Computed values

DFT-HSE06 run on GdC₂ (C2/m, no. 12) finished: density of states within about 0.2 eV of the Fermi level = 0.064 states/eV per atom, spin polarisation near the Fermi level = 25.97 %, shear modulus (Hill average) = 53.15 GPa, Young's modulus (Hill average) = 137.9 GPa, largest spin moment on one atom = 6.986 μB, Poisson's ratio (Hill average) = 0.297
DFT-PBEsol run on U2NBiS2 (P-4m2) finished: density of states within about 0.2 eV of the Fermi level = 1.630 states/eV per atom, spin polarisation near the Fermi level = 71.70 %, largest spin moment on one atom = 1.938 μB
HISS run on Ag₂IrCl₆ (R-3, no. 148) finished: density of states within about 0.2 eV of the Fermi level = 0.535 states/eV per atom
HISS run on Nb2Ti3V4 (P-3m1), -1% biaxial strain in the (0001) plane finished: density of states within about 0.2 eV of the Fermi level = 0.551 states/eV per atom, energy relative to the unstrained cell = 3.372 meV/atom, mean in-plane stress, positive in tension = -3.547 GPa
vdW-DF2 run on Bi₂MnAlO₆ (P4/mmm, no. 123) finished: density of states within about 0.2 eV of the Fermi level = 0.255 states/eV per atom, spin polarisation near the Fermi level = 44.98 %, largest spin moment on one atom = 3.312 μB
DFT-PBEsol run on CeCoGeH (P4/nmm), -0.8% biaxial strain in the (110) plane (remark: doubtful: the average over energy may be far from the value at the Fermi level itself, and can even change the other way) finished: density of states within about 0.2 eV of the Fermi level = 1.246 states/eV per atom
AM05 run on MnScSb₂ (P-3m1, no. 164) finished: density of states within about 0.2 eV of the Fermi level = 0.633 states/eV per atom, mean Fermi velocity = 4.308 10⁵ m/s, spin polarisation near the Fermi level = 22.77 %, largest spin moment on one atom = 3.511 μB
r2SCAN-L run on Pd₃Pt (P6₃/mmc, no. 194) finished: density of states within about 0.2 eV of the Fermi level = 2.098 states/eV per atom